First-principles data

ZrNiGa in P6̄2m, hexagonal; DFT (r2SCAN); heat of formation: -0.69 eV atom⁻¹
Cu(111) [Fm3̄m]/RbTmO₂(0001) [R3̄m]; r²SCAN+rVV10; shortest film–substrate distance: 3.46 Å; interface dipole: 3.34 eV